DFT-HSE06 gives the Pt(Si) defect in Si40N40O20 glass (mean across sites) (remark: this method failed its lab check in oxides; a learned potential made the glass) an effective correlation energy U (charge -1) of 0.88 eV.

DFT-HSE06 gives the Cu(Ta) defect in Ta28.57O71.43 glass (mean across sites) (remark: this method failed its lab check; a learned potential made the glass) an effective correlation energy U (charge -3) of 2.39 eV.